Computed values

With r²SCAN+rVV10, we obtain for Ba3SeS2 (Immm) a hole effective mass along b of 0.65 m₀, a hole effective mass along the c axis of 1.1 m₀ and a mh* (∥ a) of 1.1 m₀. With r²SCAN+rVV10, we obtain for KTe2F9 (P-1) a hole band mass in a direction inclined at 17° to [100] of 1.9 m₀, an effective mass of holes at an angle of 6° to [110] of 4.9 m₀ and a mh* (4° from c*) of 44 m₀. Calculations on potassium bismuth neptunium selenide (K3BiNp2Se6) (C2/m) with r²SCAN+rVV10 yield a mh* (∥ a) of 4.2 m₀ and a mh* (⊥ ab plane) of 44 m₀. Calculations on Cs2BaNb2O7 (C2/m) with DFT (r2SCAN) yield a mh* (∥ a) of 2.2 m₀ and a hole effective mass along b of 2.4 m₀. Calculations on thallium manganese indium bromide (TlMnInBr6) (P-31c) with r²SCAN+U+rVV10 yield a hole effective mass in the ab plane of 1.7 m₀ and a hole effective mass along the c axis of 0.94 m₀. With DFT (r2SCAN), we obtain for potassium mercury zinc hydride (K2HgZn2H6) (P-1) a hole mass 17° off the bc-plane normal of 0.57 m₀, an effective mass of holes at an angle of 8° to [1−1−1] of 2.4 m₀ and an effective mass of holes at an angle of 4° to [01−1] of 8.5 m₀. With DFT (r2SCAN), we obtain for Rb2Pu3O14Se2 (P-1) an effective mass of holes at an angle of 15° to [111] of 3.7 m₀ and a m*h (∥ [1−1−1]) of 8.2 m₀. With r²SCAN+rVV10, we obtain for Rb2K2HgSb2 (R-3m) a hole effective mass in the ab plane of 2.1 m₀ and a hole effective mass along the c axis of 3.1 m₀. With r²SCAN+U, we obtain for sodium strontium vanadium oxide (Na2SrV3O9) (P2_1/c) a hole band mass in a direction inclined at 2° to [100] of 15 m₀. With r²SCAN+rVV10, we obtain for Tb2TeSe2 (Immm) a hole effective mass along the c axis of 0.35 m₀, a mh* (∥ a) of 0.43 m₀ and a hole effective mass along b of 1.6 m₀. Calculations on strontium erbium sulfide (SrEr2S4) (Pnma) with DFT (r2SCAN) yield a mh* (∥ a) of 0.49 m₀, a hole effective mass along the c axis of 1.4 m₀ and a hole effective mass along b of 2.5 m₀. Calculations on nickel technetium oxide (NiTc2O8) (C2/m) with r²SCAN+U+rVV10 yield a mh* (∥ a) of 2.3 m₀, a mh* (⊥ ab plane) of 6.4 m₀ and a hole effective mass along b of 8.9 m₀.